DFT results

We ran DFT (PBEsol) on scandium indium carbide (ScInC) (R3̄m, no. 166) (remark: without LO-TO splitting) and found that its highest phonon wavenumber at q = 0 (without LO–TO splitting) is 527 1/cm.

We ran HSE12 on hafnium rhodium copper silicide (HfRhCuSi₂) (I4̄m2, no. 119) and found that its computed band gap is 0.00 eV.